Calculations on CH3OH on the mixed aluminum/nickel-terminated NiAl (110) surface with r²SCAN+rVV10//rev-vdW-DF2 (remark: the same calculation in rev-vdW-DF2 missed its lab check on binding energies) yield a harmonic free energy of adsorption at 10 Pa (200 °C) of 0.35 eV, a harmonic free energy of adsorption at 10 Pa (300 °C) of 0.58 eV and a harmonic free energy of adsorption at 10 Pa (400 °C) of 0.80 eV.
With RPBE-D3//r²SCAN+rVV10, we obtain for Ta(NtBu)(NEt2)3 adsorbed on fluorinated α-Al2O3(0001), with 15.3 bridging F per nm² (undissociated, 0.73 molecules/nm²) (remark: not checked against measurements) an adsorption energy (negative if bound) of -0.89 eV.
Calculations on the Cl-transfer step from adsorbed MoCl2 to the Mo(321) surface, MoCl2* → MoCl* + Cl* with RPBE//rev-vdW-DF2 (remark: this method puts whole depositions too far uphill) yield a reaction energy (each species adsorbed separately) of -0.48 eV.
Calculations on SiGe oxide etching by HF2⁻(aq) (cluster Ge(OH)3-OSi(OH)3, Ge-O bond broken) (3 additional explicit H₂O, etchant at 1 mol L⁻¹, associative reaction path) with ωB97M-V/C-PCM//B3LYP-D4 (remark: this method missed its lab check) yield a Gibbs energy barrier at 25 °C (largest rise from the reactants or any minimum reached first, even off the path) of 28.5 kJ/mol and a log10 of the Eyring rate per bond in s⁻¹ (25 °C, 1 mol/L of etchant) of 7.8.
Calculations on the gas-phase dissociative ionization e⁻ + SbCl2(OEt) → SbCl(OEt) + Cl⁺ + 2 e⁻ with r²SCAN-D4//ωB97X-D3(BJ) (remark: not checked against measurements) yield a thermochemical threshold energy at 0 K of 16.60 eV.
Calculations on the Mo(i) defect in monoclinic HfO2 (charge -1, spin 1/2, about C1 symmetry, nucleus: O with 4 Hf at 2.16 to 2.25 Å, 3.04 Å from the atom with the most spin) with PBEsol on HSE06 geometries yield an isotropic ¹⁷O hyperfine coupling a of -31.0 MHz, an axial ¹⁷O hyperfine coupling b (A∥ = a + 2b) of -4.55 MHz, a quadrupole coupling eQVzz/h of ¹⁷O of -0.57 MHz and a net spin on the atom (in its Voronoi cell) of 0.047 electrons.
With HSE06 on r²SCAN geometries, we obtain for a metal with a share of the trapped electrons at interstitial H (charge -1; with two electrons trapped on metals) in amorphous In-Ga oxide (In:Ga = 1:2) (remark: such values missed their lab check, which had only other elements; a learned potential made the glass; some sites may ionize in a larger cell; most sites include a lasting rearrangement of the glass; most sites are probably less stable than at charge +1) a size of the quadrupole coupling C_Q of ¹¹⁵In (mean over 12 sites where that is In) of 293 MHz, a size of the quadrupole coupling C_Q of ¹¹⁵In (lowest of 12 sites where that is In) of 156 MHz, a size of the quadrupole coupling C_Q of ¹¹⁵In (highest of 12 sites where that is In) of 453 MHz, a scatter (1σ) of the size of the quadrupole coupling C_Q of ¹¹⁵In (over 12 sites where that is In) of 78 MHz, a size of the quadrupole coupling C_Q of ¹¹⁵In (mean over the 3 sites where it's bonded to 3 O) of 387 MHz and a size of the quadrupole coupling C_Q of ¹¹⁵In (mean over the 5 sites where it's bonded to 4 O) of 294 MHz.
Calculations on gaseous Y(MeCp)⁺ (doublet, cation of: (methylcyclopentadienyl)yttrium) with ωB97X-D3(BJ) yield a Hirshfeld charge on the Y atom of 0.87 e, a Hirshfeld charge on the methylcyclopentadienyl ligand of 0.13 e, a Hirshfeld spin population on the Y atom of 0.90 and a Hirshfeld spin population on the methylcyclopentadienyl ligand of 0.10.